Relaxed structures from a DFT study of these cases:
- W on Ga's site with added H near the interface of amorphous Al2O3 on β-Ga2O3(-201)
- W on Ga's site near the interface of amorphous Al2O3 on β-Ga2O3(-201)

They can include metastable forms and reference structures, such as a clean host or a free molecule. Learned potentials proposed many of the starting structures, and made any amorphous part.

A periodic cell (Al48Ga59HO162W, charge +2, net moment 2 μB), relaxed in HSE06:
271
Lattice="10.5862 0 0 0.3246 10.5813 0 0 0 25.3893" pbc="T T T"
Al 0.467 9.97 0.023
Ga 5.986 8.707 0.1
Ga 3.679 6.695 0.189
Ga 9.886 2.305 0.321
Ga 7.862 0.167 0.421
Ga 1.682 4.29 0.383
O 3.365 4.893 0.827
O 5.446 6.975 0.786
O 0.989 2.733 1.086
O 6.205 4.027 1.147
O 0.389 5.556 1.064
O 7.604 9.116 1.052
O 4.772 9.96 1.102
O 9.618 0.513 1.203
O 3.885 1.925 1.226
O 8.383 6.153 1.152
O 6.657 1.433 1.273
O 2.623 7.719 1.294
O 10.498 8.535 1.325
O 8.828 3.395 1.437
O 1.854 10.477 1.352
Ga 4.346 3.787 2.046
Ga 6.454 5.912 1.993
Ga 3.239 9.293 2.139
Ga 2.105 1.644 2.169
Ga 1.036 7.224 2.215
Ga 8.703 8.064 2.175
Ga 5.109 0.784 2.362
Ga 7.265 2.916 2.445
Ga 9.361 4.984 2.44
Ga 10.866 10.162 2.639
O 4.941 5.323 3.12
O 2.775 3.223 3.171
O 9.893 6.744 3.249
O 7.14 7.371 3.15
O 3.351 0.383 3.273
O 5.503 2.526 3.316
O 7.657 4.648 3.349
O 2.071 6.087 3.427
O 4.296 8.213 3.449
O 1.49 8.886 3.426
O 9.279 9.487 3.464
O 0.664 1.175 3.567
O 8.286 1.784 3.619
O 10.489 3.983 3.573
O 6.441 10.271 3.553
Ga 3.796 6.514 3.945
Ga 1.636 4.407 3.956
Ga 6.014 8.526 4.014
Ga 9.937 2.332 4.124
Ga 7.793 0.105 4.168
H 1.529 1.61 4.948
Ga 3.387 0.303 5.09
Ga 5.434 2.609 5.146
Ga 9.75 6.883 5.108
Ga 7.552 4.776 5.182
Ga 1.369 8.95 5.255
O 9.257 5.207 5.711
O 0.844 7.271 5.734
O 4.921 0.963 5.77
O 2.062 1.552 5.79
O 7.084 3.089 5.76
O 3.074 9.357 5.779
O 1.53 4.468 5.872
O 3.678 6.561 5.876
O 5.873 8.698 5.909
O 7.7 0.254 6.017
O 9.909 2.39 6.005
O 4.282 3.803 5.975
O 6.426 5.961 5.958
O 8.61 8.042 5.95
O 10.786 10.147 6.023
Ga 1.897 6.268 6.95
Ga 8.078 2.01 7.03
W 2.695 3.26 6.968
Ga 10.204 4.146 6.982
Ga 4.91 5.418 6.983
Ga 7.079 7.476 6.979
Ga 4.122 8.305 6.969
Ga 9.221 9.541 7.008
Ga 6.287 10.444 7.008
Ga 0.384 1.058 7.11
O 9.286 0.765 8.042
O 6.536 1.427 8.015
O 0.944 2.821 7.972
O 8.717 3.549 8.019
O 3.124 5.011 7.984
O 0.359 5.612 7.968
O 5.296 7.106 8
O 2.536 7.756 7.971
O 7.474 9.205 8.011
O 4.73 9.856 7.977
O 1.573 0.027 8.193
O 3.739 2.11 8.2
O 5.897 4.281 8.213
O 8.112 6.383 8.207
O 10.292 8.476 8.213
Ga 3.262 0.411 8.822
Ga 5.431 2.617 8.846
Ga 7.571 4.747 8.837
Ga 9.796 6.809 8.814
Ga 1.385 8.931 8.8
Ga 9.179 0.9 9.923
Ga 0.786 3.029 9.902
Ga 2.984 5.151 9.905
Ga 5.176 7.249 9.888
Ga 7.349 9.35 9.894
O 2.512 3.439 10.343
O 0.32 1.327 10.366
O 4.687 5.566 10.416
O 6.878 7.66 10.413
O 9.05 9.781 10.405
O 3.126 0.622 10.639
O 8.019 2.112 10.64
O 10.209 4.234 10.616
O 4.004 8.442 10.619
O 1.264 9.083 10.64
O 6.181 10.566 10.616
O 5.285 2.754 10.674
O 7.469 4.879 10.685
O 1.822 6.339 10.657
O 9.678 6.972 10.663
Ga 1.35 0.27 11.651
Ga 6.475 1.518 11.688
Ga 3.531 2.406 11.688
Ga 8.658 3.654 11.684
Ga 5.697 4.527 11.743
Ga 0.253 5.764 11.707
Ga 7.888 6.623 11.734
Ga 2.453 7.871 11.687
Ga 10.085 8.725 11.687
Ga 4.645 9.976 11.666
O 1.963 1.825 12.603
O 4.104 3.968 12.642
O 10.692 10.294 12.609
O 4.725 1.166 12.727
O 6.92 3.292 12.749
O 6.311 6.072 12.697
O 8.521 8.172 12.656
O 2.874 9.608 12.678
O 7.529 0.427 12.832
O 9.721 2.562 12.812
O 1.305 4.663 12.829
O 9.118 5.406 12.772
O 0.686 7.534 12.79
O 5.695 8.894 12.831
O 3.469 6.834 12.941
Ga 9.216 0.897 13.374
Ga 0.812 3.002 13.409
Ga 7.37 9.342 13.441
Ga 2.955 5.152 13.475
Ga 5.156 7.269 13.491
Al 4.67 1.2 14.547
Al 2.793 9.728 14.457
Al 6.889 3.375 14.561
Al 9.14 5.492 14.612
Al 0.561 7.642 14.623
O 4.454 10.139 14.935
O 6.301 1.749 14.994
O 1.295 0.25 15.135
O 8.554 3.868 15.063
O 0.193 5.969 15.107
O 9.084 0.977 15.194
O 0.735 2.908 15.222
O 5.666 4.528 15.211
O 2.164 8.234 15.167
O 2.875 5.037 15.27
O 8.011 6.674 15.311
O 5.338 7.369 15.322
O 7.267 9.487 15.268
O 3.524 2.305 15.36
O 9.98 8.758 15.403
Al 6.438 6.067 15.93
Al 1.85 1.708 16.016
Al 7.302 0.678 16.132
Al 4.06 3.892 16.116
Al 9.642 2.733 16.224
Al 5.563 9.051 16.181
Al 10.491 10.355 16.188
Al 8.454 8.297 16.439
Al 1.364 5.159 16.462
Al 2.338 8.314 16.98
O 5.635 0.132 17.052
O 0.109 1.374 17.123
O 7.967 2.271 17.051
O 10.486 4.174 17.185
O 8.716 10.212 17.247
O 1.493 6.789 17.343
O 6.749 8.081 17.344
O 3.948 9.05 17.259
O 2.661 4.188 17.438
O 6.933 5.246 17.394
O 2.602 1.031 17.545
O 1.036 9.463 17.451
O 5.096 3.52 17.671
O 9.303 7.194 17.705
Al 4.09 0.141 17.917
Al 6.976 3.406 18.089
Al 1.078 0.429 18.285
Al 8.206 5.943 18.366
Al 3.82 4.125 18.733
Al 0.319 7.419 18.686
Al 7.785 0.531 18.834
Al 10.212 4.106 18.916
O 8.462 4.255 18.98
Al 6.627 8.267 19.118
O 6.625 1.912 19.162
O 10.691 5.749 19.553
O 2.109 7.912 19.615
O 4.365 0.446 19.664
O 4.177 5.57 19.669
O 7.477 6.801 19.724
O 4.925 8.343 19.718
O 7.542 9.627 19.717
O 9.128 0.681 19.912
O 0.452 2.873 19.858
O 10.306 8.585 19.92
O 1.155 0.177 19.954
O 3.485 2.944 20.002
Al 3.608 7.181 20.117
Al 5.213 2.067 20.271
Al 1.932 3.071 20.806
Al 1.235 9.107 20.833
Al 4.408 9.715 20.789
Al 10.523 1.276 20.898
Al 9.063 9.597 20.859
O 5.81 3.724 20.965
Al 5.032 5.306 21.334
Al 0.324 5.828 21.297
Al 7.987 6.493 21.393
O 1.662 4.664 21.655
O 9.244 5.241 21.847
O 4.086 6.865 21.806
O 2.909 9.429 21.761
O 1.561 1.831 21.945
O 8.653 8.028 21.911
O 10.6 10.24 21.929
O 5.415 1.48 21.971
O 0.912 7.323 22
O 6.408 6.247 22.08
O 5.521 9.328 22.096
O 9.49 2.209 22.25
O 8.147 10.509 22.36
Al 6.155 0.069 22.743
Al 5.609 3.145 22.74
O 4.294 4.419 22.765
Al 5.481 7.648 22.814
Al 8.893 3.743 22.892
Al 2.651 4.778 23.14
Al 9.27 0.648 23.205
O 7.195 3.707 23.482
Al 3.104 9.416 23.541
Al 8.623 8.342 23.641
Al 1.733 1.734 23.659
Al 0.974 7.389 23.725
O 6.921 7.991 23.984
O 3.043 0.54 24.097
O 2.059 3.424 24.131
O 2.176 6.13 24.223
O 9.86 7.08 24.236
O 4.259 8.155 24.191
O 1.533 8.964 24.278
O 0.242 1.051 24.373
O 5.268 2.437 24.399
O 9.741 4.156 24.427
O 9.419 9.755 24.431
O 6.183 10.513 24.501
O 8.261 1.695 24.701
Al 4.483 0.994 25.108
Al 6.82 2.895 25.111
Al 9.576 5.694 25.274

A periodic cell (Al48Ga59HO162W, charge +1, net moment 3 μB), relaxed in HSE06:
271
Lattice="10.5862 0 0 0.3246 10.5813 0 0 0 25.3893" pbc="T T T"
Al 0.463 9.969 0.027
Ga 5.98 8.712 0.102
Ga 3.674 6.694 0.199
Ga 9.876 2.301 0.326
Ga 7.854 0.171 0.424
Ga 1.679 4.284 0.401
O 3.364 4.892 0.819
O 5.444 6.978 0.773
O 7.605 9.114 1.039
O 0.98 2.722 1.075
O 6.196 4.035 1.147
O 0.39 5.556 1.055
O 8.383 6.157 1.149
O 4.767 9.973 1.097
O 9.611 0.511 1.195
O 3.875 1.931 1.23
O 6.645 1.444 1.257
O 2.615 7.73 1.285
O 10.496 8.536 1.321
O 1.848 10.478 1.349
O 8.806 3.404 1.413
Ga 6.446 5.916 1.995
Ga 4.333 3.795 2.067
Ga 3.233 9.299 2.149
Ga 2.094 1.65 2.182
Ga 1.036 7.228 2.225
Ga 8.699 8.066 2.179
Ga 5.096 0.8 2.378
Ga 9.352 4.987 2.445
Ga 7.25 2.925 2.452
Ga 10.861 10.162 2.642
O 4.934 5.339 3.105
O 7.132 7.379 3.138
O 2.749 3.241 3.16
O 9.891 6.747 3.248
O 3.343 0.391 3.281
O 5.495 2.531 3.319
O 7.652 4.653 3.348
O 2.074 6.087 3.413
O 4.296 8.212 3.432
O 1.488 8.888 3.426
O 0.648 1.175 3.55
O 10.487 3.975 3.546
O 9.27 9.491 3.454
O 6.442 10.269 3.532
O 8.285 1.775 3.584
Ga 1.625 4.42 4
Ga 3.792 6.517 3.959
Ga 6.007 8.53 4.016
Ga 9.924 2.336 4.121
Ga 7.785 0.109 4.168
H 1.492 1.573 4.941
Ga 3.382 0.328 5.109
Ga 9.755 6.882 5.117
Ga 5.421 2.645 5.169
Ga 7.556 4.775 5.193
Ga 1.378 8.956 5.263
O 7.109 3.076 5.735
O 9.257 5.212 5.711
O 0.843 7.284 5.738
O 4.937 0.967 5.754
O 2.02 1.524 5.784
O 3.086 9.362 5.771
O 4.324 3.885 5.906
O 1.436 4.528 5.871
O 3.677 6.593 5.869
O 5.879 8.703 5.902
O 7.703 0.247 6.009
O 9.888 2.372 5.985
O 6.434 5.972 5.952
O 8.614 8.045 5.95
O 10.792 10.148 6.024
Ga 8.101 2.021 7.018
W 2.667 3.253 6.965
Ga 10.247 4.149 6.975
Ga 4.904 5.391 6.955
Ga 1.892 6.253 6.951
Ga 7.076 7.478 6.974
Ga 4.122 8.3 6.968
Ga 9.225 9.548 7.003
Ga 6.287 10.459 7.013
Ga 0.394 1.07 7.111
O 9.292 0.754 8.041
O 6.582 1.421 8.02
O 0.849 2.818 7.985
O 8.722 3.565 8.003
O 3.127 5.036 7.978
O 0.359 5.632 7.997
O 5.299 7.1 7.993
O 2.531 7.763 7.967
O 7.475 9.206 8.009
O 4.737 9.843 7.979
O 1.58 0.036 8.206
O 3.813 2.069 8.216
O 5.908 4.288 8.22
O 8.107 6.401 8.219
O 10.287 8.495 8.226
Ga 3.28 0.43 8.816
Ga 5.449 2.612 8.827
Ga 7.58 4.752 8.825
Ga 9.795 6.823 8.813
Ga 1.391 8.94 8.794
Ga 9.183 0.889 9.912
Ga 0.781 3.014 9.877
Ga 2.985 5.137 9.874
Ga 5.178 7.234 9.871
Ga 7.35 9.341 9.885
O 0.313 1.319 10.393
O 2.502 3.433 10.35
O 4.68 5.561 10.426
O 6.872 7.658 10.424
O 9.044 9.777 10.421
O 8.03 2.1 10.65
O 10.217 4.217 10.634
O 4.011 8.425 10.628
O 1.266 9.072 10.643
O 6.186 10.555 10.622
O 3.126 0.606 10.65
O 5.302 2.753 10.675
O 7.478 4.876 10.684
O 1.832 6.321 10.67
O 9.679 6.968 10.67
Ga 1.354 0.26 11.649
Ga 6.477 1.512 11.679
Ga 3.532 2.396 11.669
Ga 8.664 3.645 11.679
Ga 5.698 4.514 11.728
Ga 0.26 5.748 11.698
Ga 7.891 6.613 11.73
Ga 2.459 7.856 11.68
Ga 10.088 8.714 11.685
Ga 4.646 9.965 11.659
O 1.975 1.81 12.618
O 4.111 3.952 12.648
O 10.699 10.279 12.623
O 4.731 1.16 12.728
O 6.316 6.058 12.701
O 8.524 8.161 12.665
O 2.877 9.594 12.682
O 7.526 0.425 12.843
O 9.717 2.559 12.83
O 6.928 3.287 12.751
O 1.302 4.659 12.847
O 9.121 5.4 12.779
O 0.688 7.525 12.794
O 5.691 8.891 12.842
O 3.468 6.828 12.953
Ga 9.218 0.888 13.368
Ga 0.818 2.99 13.403
Ga 7.371 9.336 13.434
Ga 2.961 5.138 13.468
Ga 5.16 7.258 13.483
Al 4.671 1.199 14.538
Al 2.796 9.721 14.454
Al 6.891 3.371 14.553
Al 9.144 5.485 14.609
Al 0.563 7.636 14.616
O 4.454 10.139 14.943
O 6.301 1.748 15.003
O 1.298 0.238 15.144
O 8.551 3.864 15.077
O 0.194 5.966 15.117
O 9.085 0.972 15.195
O 0.737 2.898 15.223
O 5.669 4.521 15.216
O 2.165 8.228 15.17
O 2.878 5.03 15.269
O 8.017 6.667 15.318
O 5.344 7.364 15.321
O 7.269 9.482 15.266
O 3.528 2.299 15.366
O 9.985 8.751 15.405
Al 6.44 6.061 15.926
Al 1.855 1.701 16.014
Al 7.309 0.669 16.125
Al 4.062 3.889 16.115
Al 9.647 2.725 16.222
Al 5.567 9.046 16.177
Al 10.496 10.349 16.185
Al 8.458 8.292 16.435
Al 1.368 5.156 16.458
Al 2.34 8.309 16.977
O 5.642 0.123 17.06
O 0.11 1.367 17.125
O 7.974 2.256 17.067
O 10.491 4.168 17.187
O 8.721 10.203 17.244
O 1.5 6.785 17.349
O 6.752 8.077 17.345
O 3.95 9.044 17.26
O 2.664 4.187 17.44
O 6.93 5.245 17.398
O 2.604 1.025 17.547
O 1.037 9.454 17.457
O 5.097 3.517 17.674
O 9.306 7.192 17.708
Al 4.093 0.135 17.916
Al 6.977 3.404 18.09
Al 1.079 0.422 18.286
Al 8.203 5.946 18.366
Al 3.821 4.125 18.734
Al 0.322 7.422 18.687
Al 7.789 0.539 18.824
Al 10.215 4.11 18.916
O 8.465 4.258 18.979
Al 6.629 8.273 19.116
O 6.624 1.916 19.168
O 10.695 5.752 19.556
O 2.109 7.913 19.62
O 4.364 0.448 19.663
O 4.177 5.571 19.669
O 7.477 6.806 19.725
O 4.925 8.347 19.715
O 7.545 9.634 19.711
O 9.132 0.687 19.904
O 0.453 2.878 19.862
O 10.306 8.588 19.921
O 1.157 0.179 19.956
O 3.484 2.947 20.006
Al 3.61 7.184 20.117
Al 5.212 2.07 20.273
Al 1.931 3.076 20.813
Al 1.232 9.109 20.838
Al 4.408 9.718 20.79
Al 10.522 1.28 20.9
Al 9.061 9.606 20.859
O 5.808 3.726 20.969
Al 5.031 5.308 21.339
Al 0.322 5.831 21.3
Al 7.985 6.5 21.395
O 1.661 4.669 21.66
O 9.24 5.246 21.843
O 4.089 6.87 21.803
O 2.91 9.434 21.763
O 8.65 8.035 21.913
O 10.598 10.245 21.925
O 5.409 1.482 21.972
O 1.561 1.835 21.95
O 0.908 7.329 22
O 6.407 6.25 22.081
O 5.529 9.33 22.087
O 9.488 2.214 22.245
O 8.145 10.524 22.348
Al 6.155 0.073 22.744
Al 5.605 3.145 22.748
O 4.29 4.421 22.765
Al 5.48 7.655 22.816
Al 8.887 3.745 22.894
Al 9.265 0.653 23.209
Al 2.648 4.781 23.15
O 7.19 3.707 23.485
Al 3.102 9.424 23.546
Al 8.623 8.337 23.648
Al 1.73 1.739 23.667
Al 0.974 7.393 23.727
O 6.919 7.993 23.981
O 3.042 0.547 24.099
O 2.054 3.429 24.135
O 2.183 6.143 24.215
O 9.859 7.077 24.234
O 4.26 8.167 24.185
O 1.529 8.97 24.273
O 0.237 1.05 24.367
O 5.265 2.435 24.401
O 9.74 4.162 24.416
O 9.418 9.754 24.423
O 6.179 10.513 24.496
O 8.258 1.691 24.689
Al 4.481 0.993 25.122
Al 6.815 2.894 25.126
Al 9.577 5.691 25.277

A periodic cell (Al48Ga59HO162W, net moment 2 μB), relaxed in HSE06:
271
Lattice="10.5862 0 0 0.3246 10.5813 0 0 0 25.3893" pbc="T T T"
Ga 3.702 6.686 0.14
Ga 6.008 8.663 0.116
Ga 9.846 2.257 0.287
Ga 7.857 0.117 0.409
O 3.523 4.871 0.605
Ga 1.823 4.115 0.676
O 5.482 6.948 0.773
O 0.937 2.533 0.986
O 7.637 9.056 1.029
O 3.948 1.854 1.15
O 6.261 4.001 1.117
O 0.457 5.438 1.113
O 4.798 9.895 1.085
O 9.607 0.43 1.152
O 8.45 6.119 1.177
O 6.696 1.415 1.265
O 2.648 7.634 1.316
O 10.516 8.453 1.324
O 1.867 10.37 1.277
O 8.848 3.367 1.435
Ga 4.438 3.796 1.917
Ga 6.496 5.907 2.006
Ga 2.088 1.53 2.095
Ga 3.249 9.238 2.136
Ga 8.731 7.998 2.172
Ga 5.106 0.783 2.347
Ga 1.079 7.135 2.283
Ga 7.307 2.886 2.472
Ga 9.437 4.91 2.503
O 2.635 3.42 2.557
Ga 10.858 10.07 2.596
O 4.958 5.313 3.076
O 3.336 0.398 3.191
O 7.143 7.371 3.156
O 5.494 2.546 3.292
O 7.685 4.639 3.348
O 9.925 6.697 3.274
O 4.292 8.189 3.446
O 1.508 8.816 3.415
O 0.667 1.02 3.482
O 2.092 5.956 3.488
O 9.277 9.437 3.461
O 6.463 10.27 3.51
O 8.354 1.759 3.622
O 10.565 3.874 3.598
Ga 3.793 6.479 3.937
Ga 1.762 4.178 4.044
Ga 5.997 8.548 3.999
Ga 7.81 0.095 4.151
Ga 10.056 2.214 4.168
Ga 3.177 0.735 5.006
O 2.504 2.523 4.976
Ga 5.394 2.698 5.149
Ga 9.778 6.923 5.13
Ga 7.56 4.812 5.189
Ga 1.389 9.056 5.243
O 4.872 1.028 5.707
O 7.092 3.115 5.724
O 9.257 5.254 5.72
O 0.848 7.382 5.755
O 3.032 9.68 5.752
O 1.444 4.581 5.947
O 3.672 6.672 5.864
O 5.851 8.749 5.892
O 7.685 0.281 6
O 9.928 2.388 6.033
O 4.33 3.917 6.003
O 6.424 6.003 5.956
O 8.609 8.077 5.962
O 10.789 10.222 6.053
H 2.085 1.454 6.736
W 2.606 3.16 6.887
Ga 1.885 6.289 6.929
Ga 4.08 8.433 6.879
Ga 6.231 10.528 6.949
Ga 8.083 2.066 7.004
Ga 10.251 4.216 6.991
Ga 4.878 5.458 6.978
Ga 7.046 7.529 6.967
Ga 9.206 9.597 6.998
Ga 0.386 1.134 7.186
O 2.526 7.834 7.919
O 6.53 1.483 7.987
O 8.704 3.616 7.995
O 3.075 5.009 7.972
O 0.331 5.723 8.006
O 5.259 7.167 7.976
O 7.439 9.264 7.995
O 4.705 9.92 7.971
O 9.261 0.816 8.065
O 0.846 2.959 8.067
O 8.068 6.458 8.235
O 3.735 2.181 8.283
O 5.888 4.358 8.252
O 10.246 8.557 8.254
O 1.501 0.065 8.35
Ga 3.233 0.484 8.813
Ga 5.422 2.677 8.817
Ga 7.57 4.798 8.826
Ga 9.755 6.882 8.816
Ga 1.366 8.939 8.814
Ga 5.149 7.279 9.844
Ga 9.16 0.931 9.929
Ga 0.76 3.074 9.938
Ga 2.958 5.166 9.857
Ga 7.323 9.386 9.861
O 0.278 1.379 10.443
O 2.478 3.485 10.415
O 4.645 5.611 10.428
O 6.837 7.709 10.427
O 9.01 9.823 10.439
O 5.842 0.013 10.627
O 3.985 8.46 10.629
O 3.109 0.647 10.663
O 8.008 2.145 10.663
O 5.283 2.794 10.676
O 10.181 4.27 10.665
O 7.455 4.918 10.691
O 1.81 6.354 10.671
O 9.647 7.01 10.681
O 1.234 9.083 10.669
Ga 1.337 0.289 11.656
Ga 6.456 1.549 11.677
Ga 3.518 2.429 11.685
Ga 8.634 3.689 11.701
Ga 5.675 4.555 11.718
Ga 0.236 5.794 11.713
Ga 7.864 6.656 11.723
Ga 2.441 7.883 11.684
Ga 10.063 8.748 11.69
Ga 4.627 9.997 11.651
O 1.96 1.835 12.641
O 10.679 10.306 12.636
O 4.717 1.194 12.735
O 4.105 3.983 12.666
O 6.294 6.093 12.702
O 8.5 8.194 12.674
O 2.857 9.622 12.689
O 9.695 2.597 12.849
O 6.907 3.325 12.761
O 9.093 5.438 12.793
O 0.662 7.543 12.808
O 5.665 8.927 12.847
O 7.503 0.465 12.852
O 1.281 4.693 12.86
O 3.445 6.859 12.964
Ga 9.199 0.92 13.37
Ga 0.801 3.02 13.412
Ga 7.347 9.373 13.431
Ga 2.945 5.166 13.471
Ga 5.141 7.289 13.483
Al 4.655 1.22 14.542
Al 2.778 9.742 14.459
Al 6.871 3.397 14.562
Al 9.124 5.507 14.615
Al 0.549 7.649 14.626
O 4.436 10.162 14.948
O 6.283 1.772 15.011
O 1.28 0.261 15.147
O 8.534 3.887 15.085
O 10.761 5.979 15.126
O 9.073 0.989 15.2
O 0.725 2.924 15.233
O 5.652 4.547 15.23
O 2.149 8.247 15.176
O 2.863 5.05 15.274
O 8.001 6.688 15.33
O 5.328 7.385 15.322
O 7.252 9.503 15.267
O 3.512 2.319 15.37
O 9.972 8.764 15.413
Al 6.425 6.087 15.944
Al 1.84 1.721 16.021
Al 7.293 0.686 16.13
Al 4.048 3.905 16.119
Al 9.63 2.742 16.227
Al 5.554 9.063 16.176
Al 10.487 10.365 16.186
Al 8.45 8.3 16.441
Al 1.352 5.159 16.459
Al 2.324 8.321 16.987
O 5.626 0.133 17.059
O 0.099 1.385 17.13
O 7.961 2.273 17.06
O 10.477 4.177 17.198
O 8.707 10.213 17.244
O 1.486 6.789 17.344
O 6.743 8.079 17.341
O 3.937 9.053 17.258
O 2.651 4.186 17.438
O 6.921 5.249 17.405
O 2.592 1.038 17.549
O 1.029 9.476 17.45
O 5.085 3.517 17.68
O 9.301 7.185 17.71
Al 4.077 0.14 17.916
Al 6.966 3.403 18.097
Al 1.065 0.436 18.293
Al 8.204 5.937 18.368
Al 3.801 4.112 18.74
Al 0.32 7.399 18.698
Al 7.792 0.529 18.834
Al 10.215 4.097 18.931
O 8.462 4.251 18.984
Al 6.629 8.263 19.117
O 6.623 1.905 19.164
O 10.709 5.732 19.568
O 2.109 7.905 19.601
O 4.36 0.439 19.66
O 4.154 5.56 19.668
O 7.478 6.798 19.724
O 4.924 8.341 19.698
O 7.549 9.62 19.709
O 9.152 0.677 19.884
O 0.466 2.872 19.873
O 10.302 8.577 19.907
O 1.17 0.168 19.956
O 3.47 2.932 20.007
Al 3.61 7.18 20.114
Al 5.205 2.058 20.268
Al 1.231 9.089 20.834
Al 4.418 9.706 20.788
Al 10.534 1.263 20.905
Al 1.934 3.068 20.851
Al 9.066 9.586 20.862
O 5.795 3.713 20.952
Al 5.008 5.291 21.345
Al 0.333 5.797 21.319
Al 7.987 6.47 21.395
O 1.654 4.637 21.725
O 2.919 9.405 21.747
O 9.242 5.215 21.836
O 4.111 6.872 21.786
O 8.655 8.002 21.922
O 10.605 10.213 21.902
O 5.412 1.458 21.955
O 1.567 1.814 21.971
O 0.894 7.322 21.974
O 6.409 6.214 22.075
O 5.549 9.31 22.074
O 9.496 2.184 22.232
O 8.158 10.529 22.301
Al 6.179 0.055 22.726
Al 5.605 3.125 22.736
O 4.272 4.386 22.755
Al 5.498 7.634 22.809
Al 8.892 3.711 22.887
Al 9.28 0.607 23.193
Al 2.64 4.712 23.253
O 7.195 3.674 23.46
Al 3.105 9.386 23.533
Al 1.73 1.708 23.697
Al 0.989 7.354 23.706
Al 8.643 8.242 23.671
O 6.929 7.946 23.976
O 3.058 0.501 24.075
O 2.071 3.366 24.227
O 2.216 6.167 24.168
O 9.89 6.993 24.243
O 4.277 8.142 24.171
O 1.535 8.928 24.247
O 0.229 0.967 24.316
O 5.295 2.39 24.371
O 9.719 4.097 24.419
O 9.415 9.686 24.387
O 6.224 10.477 24.482
O 8.26 1.645 24.665
Al 4.509 0.938 25.077
Al 6.835 2.853 25.107
Al 9.653 5.607 25.319
Al 0.467 9.917 25.385
